First-principles data

| Formula | Case | Theory | Remark | Result |
|---|---|---|---|---|
| neutral Se atom interacting with a neutral Ir atom in vacuum | lowest-energy spin-unrestricted solution found | scalar-relativistic Hartree-Fock | unlike r2SCAN's | difference between the numbers of majority- and minority-spin electrons at 1.2 Å 3; difference between the numbers of majority- and minority-spin electrons at 1.8 Å 3 |
| an isolated pair of neutral Ga and Sn atoms | lowest electronic state found, spin-unrestricted | scalar-relativistic r2SCAN | - | difference between the numbers of majority- and minority-spin electrons at 0.8 Å 1; difference between the numbers of majority- and minority-spin electrons at 0.9 Å 1; difference between the numbers of majority- and minority-spin electrons at 1 Å 1; difference between the numbers of majority- and minority-spin electrons at 1.1 Å 1; difference between the numbers of majority- and minority-spin electrons at 1.2 Å 1; difference between the numbers of majority- and minority-spin electrons at 1.3 Å 1 |
| neutral Mn atom interacting with a neutral Ge atom in vacuum | lowest-energy spin-unrestricted solution found | scalar-relativistic MP2 | unlike r2SCAN's | difference between the numbers of majority- and minority-spin electrons at 1.2 Å 1 |
| an isolated pair of neutral S atoms | lowest electronic state found, spin-unrestricted | scalar-relativistic CCSD(T) | unlike r2SCAN's | difference between the numbers of majority- and minority-spin electrons at 0.4 Å 2; difference between the numbers of majority- and minority-spin electrons at 0.45 Å 2; difference between the numbers of majority- and minority-spin electrons at 0.5 Å 2; difference between the numbers of majority- and minority-spin electrons at 0.6 Å 2; difference between the numbers of majority- and minority-spin electrons at 0.7 Å 2 |
| neutral K atom interacting with a neutral Ag atom in vacuum | lowest-energy spin-unrestricted solution found | scalar-relativistic CCSD(T) | unlike r2SCAN's | difference between the numbers of majority- and minority-spin electrons at 0.4 Å 2; difference between the numbers of majority- and minority-spin electrons at 0.45 Å 2 |
| neutral Ni atom interacting with a neutral Ge atom in vacuum | lowest-energy spin-unrestricted solution found | scalar-relativistic CCSD(T) | unlike r2SCAN's | difference between the numbers of majority- and minority-spin electrons at 0.8 Å 0.00; difference between the numbers of majority- and minority-spin electrons at 1.2 Å 0.00; difference between the numbers of majority- and minority-spin electrons at 1.3 Å 0.00 |
| neutral Cl atom interacting with a neutral Cs atom in vacuum | lowest-energy spin-unrestricted solution found | scalar-relativistic r2SCAN | - | difference between the numbers of majority- and minority-spin electrons at 1.3 Å 2; difference between the numbers of majority- and minority-spin electrons at 1.4 Å 0.00; difference between the numbers of majority- and minority-spin electrons at 1.5 Å 0.00; difference between the numbers of majority- and minority-spin electrons at 1.6 Å 0.00; difference between the numbers of majority- and minority-spin electrons at 1.8 Å 0.00; difference between the numbers of majority- and minority-spin electrons at 2 Å 0.00 |
| neutral Cs atom interacting with a neutral Pb atom in vacuum | lowest-energy spin-unrestricted solution found | scalar-relativistic r2SCAN | - | difference between the numbers of majority- and minority-spin electrons at 2.8 Å 3; difference between the numbers of majority- and minority-spin electrons at 3 Å 3 |
| an isolated pair of neutral H and P atoms | lowest electronic state found, spin-unrestricted | scalar-relativistic r2SCAN | - | difference between the numbers of majority- and minority-spin electrons at 1.2 Å 2 |
| an isolated pair of neutral Cs and Hf atoms | lowest electronic state found, spin-unrestricted | scalar-relativistic r2SCAN | - | difference between the numbers of majority- and minority-spin electrons at 1 Å 1; difference between the numbers of majority- and minority-spin electrons at 1.1 Å 1; difference between the numbers of majority- and minority-spin electrons at 1.2 Å 1; difference between the numbers of majority- and minority-spin electrons at 1.3 Å 3; difference between the numbers of majority- and minority-spin electrons at 1.4 Å 5; difference between the numbers of majority- and minority-spin electrons at 1.5 Å 3 |
| free pair of neutral xenon atoms | lowest-energy spin-unrestricted solution found | scalar-relativistic Hartree-Fock | unlike r2SCAN's | difference between the numbers of majority- and minority-spin electrons at 0.6 Å 4; difference between the numbers of majority- and minority-spin electrons at 0.9 Å 0.00 |
| an isolated pair of neutral Be and Tc atoms | lowest electronic state found, spin-unrestricted | scalar-relativistic r2SCAN | spin-contaminated, so the true ground state's may differ | difference between the numbers of majority- and minority-spin electrons at 1.3 Å 3; difference between the numbers of majority- and minority-spin electrons at 1.4 Å 3; difference between the numbers of majority- and minority-spin electrons at 1.8 Å 3; difference between the numbers of majority- and minority-spin electrons at 2 Å 3 |